DFT results

With ωB97X-D3(BJ), we obtain for the transition state of the gas-phase reaction Si(CH3)2(N(CH3)2)2 + Si(OCH3)(OSiH3)3 → Si(CH3)2(OCH3)(N(CH3)2) + Si(OSiH3)3(N(CH3)2) (singlet path; second reactant: a molecular model of a methoxy group; surface modeled: silica) an interatomic distance R(Si-N) of the cleaving bond of 2.03 Å, a Si-N Mayer bond order (breaking bond) of 0.62, an interatomic distance R(Si-O) of the cleaving bond of 1.84 Å, a Si-O Mayer bond order (breaking bond) of 0.70, a Si···O separation in the nascent bond of 1.89 Å and a Si–O Mayer bond order (forming bond) of 0.59. With B3LYP-D4/C-PCM, we obtain for the third intermediate in the aqueous cleavage of the Si-N bond of Si(NHSiH3)2(OH)-NHSiH3 (a cluster model of silicon nitride) by water (helped by ethylenediamine) (3 further explicit waters, etchant at 1 mol/L, associative path; at this point: adduct) a d(Si–N) for the bond to the leaving group of 2.136 Å. With B3LYP-D4/C-PCM, we obtain for the first intermediate in the aqueous cleavage of the Si-N bond of Si(NH2)3-NH2 (a cluster model of silicon nitride) by water (helped by H2PO4⁻) (3 further explicit waters, etchant at 1 mol/L, associative path; at this point: adduct) a d(Si–N) for the bond to the leaving group of 2.060 Å, a silicon–oxygen distance in the new bond of 1.761 Å and an angle θ between the newly formed bond and the bond to the leaving group (LG) of 178 deg. Calculations on the silicon nitride cluster model SiH(OH)2-NHSiH3 at the first transition state of its H3PO4-facilitated Si–N hydrolysis in water (3 further explicit waters, etchant at 1 mol/L, associative path; at this point: Si-O forms) with B3LYP-D4/C-PCM yield a d(Si–N) for the bond to the leaving group of 1.903 Å, an absolute value of the imaginary frequency of 99 cm⁻¹, an interatomic distance r(Si-O) for the developing bond of 2.322 Å and a bond angle between the attacking and departing groups of 176 deg. With B3LYP-D4/C-PCM, we obtain for the first transition state (TS1) for breaking the Si-N bond of the Si3N4 model cluster Si(NH2)3-N(SiH3)2 with H2SO4 in water (3 further explicit waters, etchant at 1 mol/L, its parts already together, associative path; at this point: Si-O forms) a d(Si–N) for the bond to the leaving group of 1.692 Å, an absolute value of the imaginary frequency of 45 cm⁻¹, an interatomic distance r(Si-O) for the developing bond of 2.709 Å and a bond angle between the attacking and departing groups of 85 deg. With B3LYP-D4/C-PCM, we obtain for the fifth intermediate in the aqueous cleavage of the Si-N bond of Si(OSiH3)2(NH2)-NHSiH3 (a cluster model of silicon oxynitride) by water (helped by H3PO4) (3 further explicit waters, etchant at 1 mol/L, associative path; at this point: adduct) a d(Si–N) for the bond to the leaving group of 1.976 Å. Calculations on the first transition state in the aqueous cleavage of the Si-N bond of Si(NH2)3-N(CH3)2 (a cluster model of SiCN) by acid hydrolysis with H3O⁺ (3 further explicit waters, etchant at 1 mol/L, associative path; at this point: Si-O forms) with B3LYP-D4/C-PCM yield a d(Si–N) for the bond to the leaving group of 1.916 Å, an absolute value of the imaginary frequency of 102 cm⁻¹, an interatomic distance r(Si-O) for the developing bond of 2.436 Å and a bond angle between the attacking and departing groups of 176 deg. Calculations on the first intermediate in the aqueous cleavage of the Si-N bond of Si(SiH3)(NH2)2-NHSiH3 (a cluster model of silicon-rich nitride) by water (helped by H3PO4) (3 further explicit waters, etchant at 1 mol/L, associative path; at this point: adduct) with B3LYP-D4/C-PCM yield a d(Si–N) for the bond to the leaving group of 1.729 Å, a silicon–oxygen distance in the new bond of 1.914 Å and an angle θ between the newly formed bond and the bond to the leaving group (LG) of 89 deg. Calculations on the third intermediate in the aqueous cleavage of the Si-N bond of SiF3-NHSiH3 (a cluster model of silicon nitride) by F⁻ (3 further explicit waters, etchant at 1 mol/L, associative path; at this point: adduct) with B3LYP-D4/C-PCM yield a d(Si–N) for the bond to the leaving group of 1.987 Å, a silicon–oxygen distance in the new bond of 1.748 Å and an angle θ between the newly formed bond and the bond to the leaving group (LG) of 89 deg. Calculations on the first transition state in the aqueous cleavage of the Si-N bond of Si(NHSiH3)2(OH)-NHSiH3 (a cluster model of silicon nitride) by water (helped by ethylenediamine) (3 further explicit waters, etchant at 1 mol/L, associative path; at this point: Si-O forms) with B3LYP-D4/C-PCM yield a d(Si–N) for the bond to the leaving group of 1.722 Å, an absolute value of the imaginary frequency of 66 cm⁻¹, an interatomic distance r(Si-O) for the developing bond of 2.467 Å and a bond angle between the attacking and departing groups of 79 deg. With ωB97X-D3(BJ), we obtain for the transition state of the gas-phase reaction HN(CH3)2 + Si(NH2)4 → NH3 + Si(NH2)3(N(CH3)2) (singlet path; second reactant: a molecular model of an amino group; surface modeled: silicon nitride) a Si···N separation in the nascent bond of 1.90 Å and a Si–N Mayer bond order (forming bond) of 0.75. With B3LYP-D4/C-PCM, we obtain for the second intermediate in the aqueous cleavage of the Si-N bond of Si(NHSiH3)2(NH2)-NHSiH3 (a cluster model of silicon nitride) by F⁻ (3 further explicit waters, etchant at 1 mol/L, associative path; at this point: adduct) a d(Si–N) for the bond to the leaving group of 2.016 Å, a silicon–fluorine distance in the new bond of 1.748 Å and an angle θ between the newly formed bond and the bond to the leaving group (LG) of 179 deg. With B3LYP-D4/C-PCM, we obtain for the first transition state in the aqueous cleavage of the Si-N bond of Si(NH2)3-NH2 (a cluster model of silicon nitride) by NH2OH (by its O) (3 further explicit waters, etchant at 1 mol/L, associative path; at this point: Si-O forms) a d(Si–N) for the bond to the leaving group of 1.845 Å, an absolute value of the imaginary frequency of 84 cm⁻¹, an interatomic distance r(Si-O) for the developing bond of 2.566 Å and a bond angle between the attacking and departing groups of 72 deg. With B3LYP-D4/C-PCM, we obtain for the second intermediate in the aqueous cleavage of the Si-N bond of Si(OH)3-NH2 (a cluster model of silicon nitride) by F⁻ (3 further explicit waters, etchant at 1 mol/L, associative path; at this point: adduct) a d(Si–N) for the bond to the leaving group of 1.960 Å, a silicon–fluorine distance in the new bond of 1.722 Å and an angle θ between the newly formed bond and the bond to the leaving group (LG) of 175 deg. Calculations on the second intermediate in the aqueous cleavage of the Si-N bond of SiF3-NH2 (a cluster model of silicon nitride) by HF2⁻ (3 further explicit waters, etchant at 1 mol/L, associative path; at this point: adduct) with B3LYP-D4/C-PCM yield a d(Si–N) for the bond to the leaving group of 1.898 Å. With B3LYP-D4/C-PCM, we obtain for the fifth transition state in the aqueous cleavage of the Si-N bond of Si(NH2)2F-NHSiH3 (a cluster model of silicon nitride) by HF with H3O⁺ (3 further explicit waters, etchant at 1 mol/L, its parts already together, associative path; at this point: Si-N breaks) a d(Si–N) for the bond to the leaving group of 3.217 Å and an absolute value of the imaginary frequency of 46 cm⁻¹.